Calculated properties

* bare wurtzite ZnO(10-10), surface Zn atom (bonded to 3 O, and to Cl of the adsorbate; 0.1 Å above the adsorbate-free surface's top heavy atom; one of 3 alike) beside reacted MoO2Cl2 (split into ClMoO2 (on O and Zn) and Cl (on Zn)), coverage 0.75 per nm²: PBEsol ΔSCF on r²SCAN+rVV10 geometries (remark: its lab check passed, but had no case like this; its calibration, in a metal, may not carry over; other products may be lower) BE(Zn 2p3/2) relative to E_vac of the surface prior to adsorption (single-line experimental calibration) 1026.59 eV